ZnSnN2 [R3m], started as Cm by SevenNet-0+D3(BJ) (machine-learned potential) → energy of formation -0.01 eV/atom
RbMoO3Cl [P21/m] by r2SCAN → energy of formation -1.96 eV/atom
NbMoSe4 [#59] by r2SCAN+D3(BJ) → energy of formation -0.86 eV/atom
Mg6CdAl [#123] by HSE06 (remark: doubtful: it includes the strain energy of another functional's geometry) → energy of formation -0.02 eV/atom